DFT results

| crystal | space group | theory | isochoric specific heat at 298 K [J/(g K)] |
|---|---|---|---|
| tetragonal Al1 Bi1 Ga1 Se4 | P4/nnc | r2SCAN+rVV10 | 0.263 |
| orthorhombic Ag2 Ge1 Pb1 S4 | Ama2 | r2SCAN | 0.297 |
| monoclinic Cr1 F4 In1 | C2/m | r2SCAN+U+rVV10 | 0.516 |
| A-site-ordered perovskite LaCu3Fe4O12 | - | r2SCAN+U | 0.514 |
| orthorhombic Al1 Ba3 Sb3 | Cmce | r2SCAN+rVV10 | 0.210 |
| Cs2CrO4 | Pnma | r2SCAN | 0.361 |
| MgZn2O3 | Imm2 | r2SCAN | 0.569 |
| Al2TiO5 | Cmc21 | r2SCAN | 0.743 |
| tetragonal Ba1 Li2 S4 Si1 | I-42m | r2SCAN | 0.564 |
| orthorhombic Au1 S3 Sc1 Sn1 | Cmcm | r2SCAN | 0.304 |
| rhombohedral Eu1 O6 Rh1 Sr3 | R-3c | r2SCAN | 0.376 |
| monoclinic O2 Te1 | C2 | r2SCAN | 0.365 |
| orthorhombic P1 S4 Tl3 | Pnma | r2SCAN+rVV10 | 0.235 |
| NaLaTiO4 | P4/nmm | r2SCAN | 0.516 |
| monoclinic CsHSO4 | - | r2SCAN | 0.464 |
| BaBe2Si2O7 | Pnma | r2SCAN | 0.563 |
| rhombohedral Bi5 Cl12 Ga3 | R-3c | r2SCAN+rVV10 | 0.280 |
| tetragonal Ge1 N2 Zn1 | I-42d | r2SCAN | 0.424 |
| Ba2MgSi2O7 | P-421m | r2SCAN | 0.455 |
| rhombohedral Bi1 Fe1 Mg2 O6 | R3 | r2SCAN+U | 0.467 |
| KPr(SO4)2 | P-1 | r2SCAN | 0.535 |
| Rh2O3(II) | - | r2SCAN | 0.349 |
| monoclinic F8 K2 Ni3 | C2/m | r2SCAN+U | 0.691 |
| tetragonal Ba1 Mo1 O4 | I41/amd | r2SCAN | 0.390 |
| antiferroelectric NaCN | Pmmn | r2SCAN | 1.28 |
| orthorhombic N3 V1 Zn2 | Cmc21 | r2SCAN | 0.492 |
| orthorhombic Ba3 F10 Zr1 | Cmcm | r2SCAN | 0.446 |
| cubic Mg2 N1 Na2 O9 P3 | P213 | r2SCAN | 0.808 |
| orthorhombic Br4 Na2 Zn1 | Pnma | r2SCAN+rVV10 | 0.391 |
| monoclinic C6H8CdCl2N2 | P21/m | r2SCAN+rVV10 | 0.700 |
| cubic Ag3 Hf1 Na1 Se4 | P-43m | r2SCAN+rVV10 | 0.257 |
| BiScIn2O6 | R3 | r2SCAN | 0.353 |